DFT results

With rev-vdW-DF2, we obtain for the band of the Mo-C stretch of C bonded to Mo and O (one mode per cell) at the reacting site after the step Mo(CO)6 → Mo(CO)5* + CO on α-cristobalite SiO₂(101) slab bearing 4.9 single silanols (≡Si-OH) per square nanometer of surface (1.6 nm² cell) (remark: not checked against measurements; the product may have lower forms) an absolute IR intensity A per cell (E-field perpendicular to the surface) of 0.1 km/mol.